* single Na adatom on Si(100)-(2×1), with one OH and one H on each dimer, and every OH on the same side of the row: transition-state theory on PBEsol with r²SCAN+rVV10's prefactor (remark: the same calculation in r2SCAN+rVV10 missed its lab check on barriers; a lower route may have been missed) hopping rate per path in the easiest direction at 25 °C 510000 s⁻¹, hopping rate per path in the easiest direction at 100 °C 1.2e+07 s⁻¹, hopping rate per path in the easiest direction at 250 °C 4.5e+08 s⁻¹, hopping rate per path in the easiest direction at 400 °C 3.3e+09 s⁻¹
* amorphous In-Ga mixed oxide with a molar In-to-Ga ratio of 3:1, In atom (bonded to 6 O at 2.12 to 2.29 Å), defect-free quenched configuration #6: LAK on r²SCAN geometries (remark: such values missed their lab check, which had only other elements; a learned potential made the glass) C_Q (e²qQ/h) of ¹¹⁵In -164 MHz
* low-density amorphous InGaZnO$_4$ (4.75 g/cm³), Zn atom (neighbours O at 1.91, 1.94, 2.02 and 2.12 Å; nearest metal Ga at 2.81 Å; 6.9 Å from the defect) at an O vacancy holding one H (charge 0; as H on metal; the missing O was bonded to 1 Ga and 2 Zn; nearest metals Ga at 1.7 Å, Zn at 2.8 Å, Zn at 2.8 Å, In at 3.0 Å and In at 3.6 Å): r²SCAN (remark: not checked against measurements; a learned potential made the glass; the isotropic part lacks core polarization; this form is never the stable one in HSE06) ⁶⁷Zn Fermi contact coupling constant 18.7 MHz, principal ⁶⁷Zn HFCC (smallest in magnitude) 17.1 MHz, intermediate-magnitude ⁶⁷Zn A-tensor principal component 18.1 MHz, largest-magnitude principal value of the ⁶⁷Zn hyperfine tensor 20.8 MHz
* β-Si$_3$N$_4$(0001) with a mixed termination of 6.0 NH and 6.0 F per nm², etch step (*N)SiF3 + HF(g) + NH3(g) → *NH + NH3(g) + SiF4(g) (HF breaking the last Si-N back bond, with NH3 as the proton's relay; once the site has reacted with 2 HF), periodic slab with a lateral area of 1.50 nm²: HSE06-D3(BJ)//r²SCAN+rVV10 with a CCSD(T) cluster correction (remark: not checked against measurements) energy of co-adsorption of both molecules prior to reaction (exothermic negative) -1.06 eV, E$_{rxn}$ (non-interacting products minus non-interacting reactants) -0.79 eV, ΔE$_{rxn}$ from isolated reactants to adsorbed products (before desorption) -1.50 eV, desorption energy E$_{des}$ of both gas-phase products 0.71 eV
* Ge dangling bond (back-bonds to two Ge and one Si) near the interface of SiO$_2$ on strain-relaxed Si$_{0.25}$Ge$_{0.75}$(001), 0.5 Å into the Si0.25Ge0.75 from interface 2, total charge 0, reaction: Ge• + H2O → Ge-OH + H: RPBE (remark: one path at one site in one model; the released atom ends up bonded, not free; an end point may not be fully relaxed; the path dips below its end; not checked against measurements) reaction energy 1.69 eV
* P on Ge's site with added H near the interface of pseudomorphic Si0.5Ge0.5 on Si(001), 3.5 angstroms inside the Si$_{0.5}$Ge$_{0.5}$ from interface 1: r²SCAN (remark: one site in one model; the passivant doesn't stay bonded at the defect; not checked against measurements) energy gained by binding H, relative to interstitial H 8.1 Å into Si$_{0.5}$Ge$_{0.5}$, for E$_F$ at the Si$_{0.5}$Ge$_{0.5}$ valence-band edge 0.38 eV, binding energy (positive if bound) relative to interstitial H 8.1 Å into the Si$_{0.5}$Ge$_{0.5}$, Fermi level at mid-gap of Si$_{0.5}$Ge$_{0.5}$ 0.49 eV, binding energy of H (positive for bound) referenced to the H interstitial 8.1 Å deep in Si$_{0.5}$Ge$_{0.5}$, E$_F$ at the conduction-band minimum of Si$_{0.5}$Ge$_{0.5}$ 0.49 eV
* amorphous oxide with a metal composition of In:Ga:Zn = 1:1:2, Ga atom (bonded to 4 O at 1.82 to 1.87 Å), defect-free quenched configuration #7: r²SCAN with semicore states (remark: such values missed their lab check; a learned potential made the glass) ⁷¹Ga quadrupolar coupling constant C_Q -7.7 MHz
* near-interface Si dangling bond backed by three N, Si$_3$N$_4$ on the polar faces of Al$_{0.25}$Ga$_{0.75}$N, 1.0 Å into the amorphous Si3N4 from interface 2, the N face, (000-1), of Al0.25Ga0.75N against Si3N4, total charge 0, reaction: Si-H + NH3 → Si-NH2 + H2: r²SCAN+rVV10 (remark: one path at one site in one model; not checked against measurements) activation energy of the forward reaction 1.97 eV, E$_a$,rev 1.21 eV, reaction energy 0.76 eV
* monoclinic HfO$_2$($\bar{1}$11) hydroxylated to 2.3 bridged and 2.3 terminal OH groups/nm², surface Hf atom (bonded to 6 O, and to O of the adsorbate; 1.9 Å below the adsorbate-free surface's top heavy atom; one of 2 alike) beside the adsorbed product of the step W(CO)6 → W(CO)5* + CO, θ = 0.76 nm⁻²: r²SCAN ΔSCF on r²SCAN+rVV10 geometries (remark: its lab check passed, but had no case like this; the product may have lower forms; less sure for a transition metal in a compound) hafnium 4f7/2 core-electron binding energy shift (ΔCEBE) from the same level in the substrate 0.17 eV, Hf 4f7/2 initial-state shift vs. the substrate line 0.16 eV, final-state (screening) contribution to the Hf 4f7/2 binding energy shift from the substrate line 0.01 eV
* Ni(iPr-amd)2 adsorbed on Al-terminated NiAl(100), iPr-amd: N,N'-diisopropylacetamidinate: optB88-vdW//rev-vdW-DF2 (remark: the same calculation in rev-vdW-DF2 missed its lab check on binding energies; an adsorbed state has a lower form, perhaps behind a barrier; some starts fell apart, so it may be short-lived) free energy of adsorption with harmonic vibrational contributions at 200 °C and 10 Pa 0.10 eV, free energy of adsorption with harmonic vibrational contributions at 300 °C and 10 Pa 0.41 eV, free energy of adsorption with harmonic vibrational contributions at 400 °C and 10 Pa 0.72 eV
* wurtzite Al0.67Sc0.33N with As on 4.17% of the anion sites, stress-free, one quasi-random Al32Sc16N46As2 cell, uniform polarization reversal through the layered hexagonal structure: r²SCAN (remark: the same calculation in r2SCAN+rVV10 missed its lab check; real films switch at far lower fields) intrinsic E$_c$ from the steepest slope of the path (forward) 31.2 MV/cm, E$_c$,int from the path's maximum slope, backward direction 32.4 MV/cm
* wurtzite AlN [P6$_3$mc], V$_{\mathrm{N}}$–Be$_{\mathrm{Al}}$, charge -1, spin 1/2, about Cs symmetry, nucleus: Al with 3 N at 1.90 to 1.91 Å, with the most spin: HSE06 ²⁷Al C$_Q$ -0.94 MHz, η$_{EFG}$ 0.12, net spin within the atom's Voronoi cell 0.262 electrons, integrated s spin density inside the atomic PAW sphere 0.048 electrons, p-projected spin magnetization within the atom's PAW sphere 0.062 electrons, atomic d spin population ρ$_d$ (PAW sphere) 0.002 electrons
* W(110)–amorphous Al$_2$O$_3$–W(110) junction with O added at an areal density of 6.2 nm⁻², O atom (bonded to 1 Si at 1.61 Å and 2 Al at 1.83 to 1.97 Å; bonded to the added Si; 3.8 Å into the amorphous Al2O3 from the electrode's outer plane) at Si on Al's site (3.1 Å into the amorphous Al2O3 from the electrode's outer plane) in a stack: PBEsol ΔSCF on r²SCAN geometries (remark: atoms' shifts narrowly missed their lab check; one small model of the interface; the stack has a lower, rebuilt form; includes a wider rearrangement of the stack; the oxide's binding energies are probably too high) O 1s XPS peak position in binding energy (E$_F$ = 0, calibrated to one measured peak) 532.90 eV
* C-type O$_3$Y$_2$, Sb$_{\mathrm{i}}$ migration, path: the lowest for long-range travel, charge -1: PBEsol (remark: a rival form or path lies close; not checked against measurements) lowest principal value of the migration dipole tensor, P$_{saddle}$ − ⟨P$_{ground}$⟩ with the ground state averaged over its orientations (positive when it dilates the lattice) -14.0 eV, middle principal value of the elastic dipole difference between the transition state and the orientational average of the ground state, positive for expansion -1.1 eV, largest eigenvalue of ΔP$_{ij}$ = P$_{ij}$(saddle) − ⟨P$_{ij}$(ground state)⟩ averaged over orientations (positive for lattice expansion) 11.6 eV
* amorphous In-Ga mixed oxide with a molar In-to-Ga ratio of 1:5, O atom (bonded to 3 Ga; 3.62 Å from the defect) at interstitial H (charge -1; as a hydroxyl; nearest metals Ga at 2.4 Å, Ga at 2.5 Å, In at 2.6 Å, Ga at 3.0 Å and Ga at 3.1 Å): r²SCAN (remark: not checked against measurements; a learned potential made the glass; metals trap two of the electrons, and in HSE06 such forms are almost never as stable as charge +1; without the cell's charged background, about 0.2 eV higher per unit of positive charge; with the core hole its sign may differ) initial-state contribution to the O 1s binding energy shift from the average over O atoms in the defect-free film -0.55 eV, initial-state chemical shift of the O 1s XPS binding energy from the same atom's defect-free value -0.38 eV
* Al$_2$Pt [Fm$\bar{3}$m], C1 (fluorite) structure, balanced biaxial tensile strain in (100), out-of-plane lattice spacing relaxed: r²SCAN (remark: past the first instability in r2SCAN) average in-plane true stress at 24% biaxial strain 23.8 GPa, average in-plane true stress at 26% biaxial strain 23.7 GPa, average in-plane true stress at 28% biaxial strain 23.5 GPa, average in-plane true stress at 30% biaxial strain 23.1 GPa
* β-Ga2O3 [C2/m], Ca on Ga's site next to a vacancy of O, charge +3, spin 1, on the Ga site with 4 O at a mean 1.84 Å and the O site with 3 Ga at a mean 1.91 Å, about C1 symmetry, nucleus: Ga with 4 O at 1.83 to 1.85 Å, 3.32 Å from the atom with the most spin: HSE06 C$_Q$(⁶⁹Ga) 15.8 MHz, η$_{EFG}$ 0.81, net spin within the atom's Voronoi cell -0.004 electrons, integrated s spin density inside the atomic PAW sphere -0.002 electrons, p-projected spin magnetization within the atom's PAW sphere -0.003 electrons, atomic d spin population ρ$_d$ (PAW sphere) 0.001 electrons
* ordered Hf$_{0.5}$Zr$_{0.5}$O$_2$ [Pc], Ga$_{\mathrm{Hf}}$–C$_{\mathrm{O}}$, polar orthorhombic phase, Hf and Zr in alternate (001) planes, charge 0, spin 1/2, on the O site with 2 Hf and 1 Zr at a mean 2.11 Å, about C1 symmetry, nucleus: Zr with 7 O at 2.08 to 2.24 Å, 3.1 Å from the atom with the most spin: PBEsol on HSE06 geometries (remark: this charge is never the stable one) quadrupolar coupling constant of ⁹¹Zr -34.9 MHz, net spin within the atom's Voronoi cell 0.014 electrons
* 1T-HfS2 [P-3m1], Ni on Hf's site: G0W0@r²SCAN + r²SCAN+rVV10 relaxation energies (remark: less sure for a partly filled d or f shell; a charge may not be stable; not converged with the cell's size; not checked against measurements) (0/-1) acceptor level above the valence band 0.96 eV
* (CH$_3$)$_3$CNH$_2$ adsorbed on the (0001) surface of ruthenium precovered with 1.3 dmpd per nm², 1.59 nm² cell, dmpd: 2,4-dimethylpentadienyl: rev-vdW-DF2 (remark: this method missed its lab check on clean surfaces) adsorption energy E$_{ads}$ (negative = bound) -1.23 eV
* A-type La$_2$O$_3$, Zr$_{\mathrm{La}}$–Si$_{\mathrm{La}}$, charge +1, spin 1/2, about Cs symmetry, nucleus: O with 1 Si at 1.65 Å, 1 Zr at 2.45 Å and 2 La at 2.62 Å, 2.45 Å from the atom with the most spin: r²SCAN on HSE06 geometries (remark: this charge is never the stable one) e²qQ/h for ¹⁷O -2.87 MHz, net spin within the atom's Voronoi cell 0.042 electrons
* amorphous Ga-Zn mixed oxide with a molar Ga-to-Zn ratio of 5:1, O atom (bonded to 2 Ga and 1 Zn; 3.37 Å from the defect) at an O vacancy (charge +2; the missing O was bonded to 3 Ga; nearest metals Ga at 2.0 Å, Ga at 2.2 Å, Ga at 2.2 Å, Ga at 3.1 Å and Ga at 3.6 Å): r²SCAN (remark: not checked against measurements; a learned potential made the glass; without the cell's charged background, about 0.2 eV higher per unit of positive charge; with the core hole its sign may differ) initial-state contribution to the O 1s binding energy shift from the average over O atoms in the defect-free film 0.26 eV, initial-state chemical shift of the O 1s XPS binding energy from the same atom's defect-free value 0.32 eV
* hydrogen at the coincidence-lattice interface of ruthenium (0001) with the nitrogen-terminated (111) face of TiN, 1.01 nm² of interface per solute atom, surface cell ratio 16:13, relative rotation 13.9°, residual TiN strain 0.3% / 0.3%: PBEsol (remark: not checked against measurements; an idealized interface, with no sites tried inside the TiN) min E$_{seg}$ vs. interstitial solute in bulk Ru (E$_{seg}$ < 0: segregation favored) 0.01 eV
* gaseous Ru(chd)(CO)2, name: dicarbonyl(1,3-cyclohexadiene)ruthenium: binary-encounter-Bethe (BEB) theory on G0W0 levels//ωB97X-D3(BJ) (remark: not checked against measurements) electron-impact TICS at 50 eV 26.6 Å², electron-impact TICS at 70 eV 28.2 Å², electron-impact TICS at 100 eV 27.7 Å², electron-impact TICS at 200 eV 22.3 Å², electron-impact TICS at 500 eV 13.3 Å², electron-impact TICS at 1000 eV 8.12 Å²
* gas-phase formation of Ta(CH$_3$)$_3$BrCl and HCl from Ta(CH$_3$)$_3$Cl$_2$ and HBr by protonolysis: PBE0-D3(BJ)//ωB97X-D3(BJ) (remark: the same calculation in ωB97M-V missed its lab check on transition metals' reaction enthalpies) enthalpy of reaction at 298 K 3.0 kJ mol⁻¹
* dissociation of adsorbed SiCl$_4$ into adsorbed SiCl$_3$ and adsorbed Cl on Ni-terminated δ-Ni$_2$Si(100), axes ordered b < a < c, at a CH$_2$CHCH$_2$ precoverage of 2.9 nm⁻², simulation cell of 1.05 nm² in the surface plane: harmonic transition-state theory on r²SCAN+rVV10//rev-vdW-DF2 (remark: the same calculation in rev-vdW-DF2 missed its lab check on clean surfaces' barriers; the layer rearranges into a higher form than its reference, and a lower one may exist; may be too fast, as any rise to the separated fragments isn't counted) log10(k$_f$/s⁻¹) at 200 °C 2.0, log10(k$_f$/s⁻¹) at 300 °C 3.7, log10(k$_f$/s⁻¹) at 400 °C 4.9, common logarithm of the reaction probability per surface collision from the gas phase at 300 °C, layer blocking not included -7.9
* amorphous Ga-Zn oxide (Ga:Zn = 1:2), O atom (bonded to 2 Ga and 2 Zn; to 2 Ga and 1 Zn without the defect; 3.23 Å from the defect) at an O vacancy holding one H (charge -1; as H on metal; the missing O was bonded to 1 Ga and 3 Zn; nearest metals Ga at 1.8 Å, Zn at 2.1 Å, Zn at 2.2 Å, Zn at 2.8 Å and Zn at 3.2 Å): HSE06 on r²SCAN geometries (remark: such values missed their lab check; a learned potential made the glass; metals trap two of the electrons, and in HSE06 such forms are almost never as stable as charge +1; the sign means little, as η is near 1) ¹⁷O QCC (C_Q) -2.62 MHz
* free-standing ZrO$_2$ slab (parent phase: tetragonal P42/nmc, orientation: (112), cation layers: 10), clean slab, indexed to a 3.6 × 3.6 × 5.2 Å bulk cell: r²SCAN+rVV10 (remark: not checked against measurements; it may have no barrier to the lower form; only metastable) γ$_{surf}$ (mean of both faces) 1.91 J/m², ΔE vs. bulk monoclinic (P21/c) 501.2 meV per cation, energy relative to the most stable structure found for this film 28 meV per cation, abs. face-to-face vacuum-level offset 0.00 eV
* gaseous BCl3(SMe2), name: trichloro(dimethyl sulfide)boron: binary-encounter-Bethe (BEB) theory on G0W0 levels//ωB97X-D3(BJ) (remark: not checked against measurements) electron-impact TICS at 100 eV 21.3 Å², electron-impact TICS at 200 eV 16.3 Å², electron-impact TICS at 500 eV 9.32 Å², electron-impact TICS at 1000 eV 5.58 Å²
* reaction Ni(iPr-dad)2(g) + 12 NH3(g) → Ni(s) + 16 HCN(g) + 26 H2(g), iPr-dad: 1,4-diisopropyl-1,4-diazabutadiene: ωB97M-V with measured sublimation enthalpies (remark: this method missed its lab check) ΔH$_{rxn}$(298 K) 29.39 eV
* α-Al$_2$O$_3$ [R$\bar{3}$c], V$_{\mathrm{Al}}$–La$_{\mathrm{Al}}$, charge state -3: r²SCAN (remark: such values missed their lab check) initial-state O 1s core-level binding energy shift relative to the pristine crystal for an atom 4.5 Å from the defect center -2.12 eV, initial-state O 1s core-level binding energy shift relative to the pristine crystal for an atom 4.7 Å from the defect center -1.30 eV
* amorphous SiO$_2$ with an amorphous Al$_2$O$_3$ overlayer, O atom (bonded to 3 Al at 1.72 to 1.91 Å; 2.6 Å from the defect's centre; 5.3 Å into the amorphous Al2O3 from the interface) at an O vacancy (charge +2; 5.2 Å into the amorphous Al2O3 from the interface) in a stack: HSE06 (remark: one small model of the interface; includes a wider rearrangement of the stack) IAO-derived net atomic charge q(O) in the ground state -0.90 e